[RPBE on r2SCAN geometries] Pt atom occupying an Ta site in amorphous Ta50C25N25, averaged over the different sites (remark: not checked against measurements; a learned potential made the glass; some hops end in hardly any well; some hops differ from the host atom's; sites were chosen for an easy hop of the host's atom): Ea(vacancy hop) − Ea(Ta self-hop), from barrier difference minus vacancy binding = -0.46 eV
[r²SCAN] Hf atom occupying an Ta site in amorphous Ir45Ta55, averaged over the different sites (remark: this method missed its lab check; a learned potential made the glass; only 1 site gave a value; sites were chosen for an easy hop of the host's atom): Ea(vacancy hop) − Ea(Ta self-hop), from barrier difference minus vacancy binding = -1.38 eV
[RPBE on r2SCAN geometries] K atom occupying an Ta site in amorphous Ta39Al14N47, averaged over the different sites (remark: not checked against measurements; a learned potential made the glass; other atoms move most in some hops; some hops don't start from their lowest state; some hops differ from the host atom's; only 2 sites gave a value; sites were chosen for an easy hop of the host's atom): Ea(vacancy hop) − Ea(Ta self-hop), from barrier difference minus vacancy binding = -0.84 eV